First-principles data

PET-OMAD-S+D3(BJ) (machine-learned potential) predicts that the (100) surface of CdHg4Te5 in I-4m2 (9.2 Å film) has a surface energy of 0.39 J/m².

r2SCAN meta-GGA gives the (001) surface of FePt2 in I41/amd (17.2 Å film) a surface energy of 2.36 J/m².

rev-vdW-DF2 gives La at the Ta position (site 1 of 2) in monoclinic tantalum ditelluride in C2/m (1 in every 9 substituted) a substitution energy of -1.03 eV.

mBEEF gives the (110) monoclinic Ag<sub>2</sub>PdO<sub>2</sub> surface in C2/m (d<sub>slab</sub> = 11.3 Å) an ionization potential of 5.66 eV.

HSE06 hybrid DFT gives a (100) film of Fe2Co3Ni2 (about 8 Å thick (on the ordered crystal's own axes), with Mn for the outermost Fe) a net magnetic moment of 2.10 μB per atom.

GGA-PBEsol predicts that a neutral H interstitial in cubic perovskite cesium manganese chloride (30-site supercell) has a net spin moment of the cell of 1 μB and a largest spin moment on one atom of 4.303 μB.

rev-vdW-DF2 gives Sb at the Bi position in tetragonal CaCuBi in P4/nmm (1 in every 8 substituted) (remark: doubtful: it includes the strain energy of another functional's geometry) a substitution energy of -0.49 eV.

AM05 predicts that the (110) monoclinic Rb<sub>2</sub>Cd<sub>2</sub>SSe<sub>2</sub> surface in C2/m (d<sub>slab</sub> = 4.1 Å) has an electron affinity of 1.77 eV.